Computed values

With r²SCAN ΔSCF on r²SCAN+rVV10 geometries, we obtain for a C atom (bonded to 3 H and C) of intact adsorbed EtOH on a-Si₃N₄ terminated by F (4.3 nm⁻²) and NH (4.3 nm⁻²) (θ = 0.86 nm⁻²) (remark: not checked against measurements; one small patch, and a learned potential made the glass; the surface is metastable, as it has a lower form) a C 1s chemical shift relative to C bonded to 3 H and C in gas-phase EtOH of 0.04 eV, an initial-state part of the C 1s shift (relative to C bonded to 3 H and C in gaseous EtOH) of 1.14 eV and a final-state (screening) part of the C 1s shift (relative to C bonded to 3 H and C in gaseous EtOH) of -1.10 eV.

Calculations on CH2C(CH2)NH2 adsorbed on Al-terminated NiAl(100) with rev-vdW-DF2 yield a net adsorbate charge (Bader partitioning of the electron density) of -0.82 e, a ΔΦ (after minus before adsorption) at one adsorbate per 1.0 nm² of -0.66 eV and a highest adsorbate normal-mode frequency (harmonic approximation) of 3504 cm^-1.

Calculations on magnesium- and tin-codoped wurtzite GaN, with 4.17% and 4.17% of cation sites occupied, respectively (fully relaxed, one Ga₄₄Mg₂Sn₂N₄₈ SQS, uniform switching through the layered hexagonal (P6_3/mmc) structure) with HSE06 on r²SCAN+rVV10 geometries (remark: not checked against measurements) yield a barrier height for polarization switching of 452.1 meV per formula unit.

Calculations on the etch step *InCl2 + Cl2(g) → *InCl2-Cl + Cl (on 1 As) (Cl2 splitting its Cl-Cl bond; once the site has reacted with 2 Cl2) on adsorbate-free InAs(110) (cell area 1.57 nm²) with rev-vdW-DF2//r²SCAN+rVV10 (remark: not checked against measurements; a higher saddle may lie on the way; a lower path may exist; other bonds change too; the product isn't quite the equation's; the saddle covers only a later part of the step; the saddle covers only part of the step; the saddle may be that of another motion) yield a reverse activation barrier, E_a,rev of 1.47 eV.